## TiPtAuAg [I-4m2]
r2SCAN results
density ρ: 14.14 g cm⁻³
average nearest-neighbor distance ⟨dNN⟩: 2.819 angstrom
lattice constant a: 4.049 angstrom
unit cell dimension c: 7.847 angstrom
mean Ag-site bond distance (CN = 12): 2.834 angstrom